{"formula": "V_O near the a-HfO2/a-Al2O3 interface", "case": "distance to interface 1 = 0.1 Å, in a-Al2O3, nearest neighbors 1 × Al, 2 × Hf", "xc": "HISS", "remark": "one site in one model; shallow levels aren't counted; the defect moves or rebonds away from this site; a lower structure may be missing", "most stable defect charge state with the Fermi energy at the amorphous HfO2 valence-band edge [e]": 2, "charge state of lowest formation energy at the conduction band minimum of amorphous HfO2 [e]": -2}
{"formula": "N_O defect near the interface between amorphous HfO2 and the amorphous SiO2 beneath it", "case": "site in the amorphous HfO2 film, 1.3 Å off interface 1, CN = 3 (Hf)", "xc": "HSE06", "remark": "one site in one model; shallow levels aren't counted; includes a wider rearrangement of the stack; a more oxidized form may be more stable", "most stable defect charge state with the Fermi energy at the amorphous HfO2 valence-band edge [e]": 5, "charge state of lowest formation energy at the conduction band minimum of amorphous HfO2 [e]": -1}